| crystal | space group | theory | computed widest band gap in the vicinity of the Fermi level [eV] | computed gap between the highest occupied and lowest unoccupied levels [eV] |
|---|---|---|---|---|
| BaSe$_2$Mo$_2$O$_{11}$ | #36 | LAK | 2.835 | 2.835 |